Computed values

At the HSE06 on r2SCAN geometries level, an In atom (neighbours O at 2.09, 2.12, 2.20, 2.21 and 2.25 Å; nearest metal In at 3.09 Å; 2.49 Å from the defect) at an O vacancy holding two H (charge +1; as two H on metals; the missing O was bonded to 3 In and 1 Zn; nearest metals In at 2.0 Å, Zn at 2.1 Å, In at 2.3 Å, In at 2.5 Å and Zn at 3.6 Å) in amorphous phase of In-Ga-Zn-O with 2:1:2 cation stoichiometry (remark: a learned potential made the glass; the structure isn't a minimum in HSE06; this form is never the stable one in HSE06) shows a s contribution to the local spin moment in the PAW sphere of -0.003 electrons, a p spin population ρ$_p$ inside the atom's PAW sphere of -0.001 electrons and a d spin density integrated over the atom's PAW sphere of 0.002 electrons.

According to RPBE ΔSCF on r2SCAN+rVV10 geometries, an O atom (in CO; bonded to C) of reacted COS (split into CO (on Ru) and S (on Al and Ru)) on bare RuAl(110) (coverage 1.00 per nm²) (remark: not checked against measurements; other products may be lower) has an O 1s BE shift (after adding the work function of the surface without adsorbates, reference: O attached to C in COS vapor) of -3.99 eV.

According to a collision-limit estimate on PBE0-D3(BJ), the gas-phase reaction SiH3(NMe2) → SiH2(NMe2) + H (remark: not checked against measurements) has a common logarithm of an upper bound on the high-pressure-limit rate constant in s⁻¹ at 200 °C of -22.0, a common logarithm of an upper bound on the high-pressure-limit rate constant in s⁻¹ at 300 °C of -15.3 and a common logarithm of an upper bound on the high-pressure-limit rate constant in s⁻¹ at 400 °C of -10.5.

At the harmonic transition-state theory on rev-vdW-DF2 level, MoO$_2$(CH$_3$)Cl* dissociation into MoO$_2$Cl* and CH$_3$* on Mo(111) (remark: this method missed its lab check on barriers) shows a log10(k$_f$/s⁻¹) at 200 °C of 12.5, a log10(k$_f$/s⁻¹) at 300 °C of 12.6, a log10(k$_f$/s⁻¹) at 400 °C of 12.6 and a log10(k$_{rev}$/s⁻¹) at 300 °C, per site at unit coverages of 9.5.